Calculated properties

| formula | system | theory | remark | shear soliton width (Frenkel-Kontorova model) [nm] |
|---|---|---|---|---|
| an antiparallel bilayer of CdI2-type ZnCl2 sliding from AbC AcB to AbC BaC stacking | sites lettered from the bottom, anions in capitals | optB86b-vdW | the same calculation in r2SCAN+rVV10 missed its lab check | 3.15 |
| In2S3 bilayer (α-In2Se3 type) with the upper layer fourfold side down on the lower layer fourfold side up, sliding from AcBbA BcCaB to AcBbA CaAbC | 1 GPa out-of-plane compression, bottom-to-top site notation, anions capitalized | DFT-LDA | the same calculation in r2SCAN+rVV10 missed its lab check; a layer's own planes slip at some shifts, so it may keep its form only by symmetry | 2.71 |
| MoSSe homobilayer with atomic sequence S-Mo-Se-Se-Mo-S from the bottom, on the sliding pathway from AbA BcB to AbA CaC | 2 GPa out-of-plane compression, bottom-to-top site notation, anions capitalized | r²SCAN+rVV10 | this method missed its lab check | 3.20 |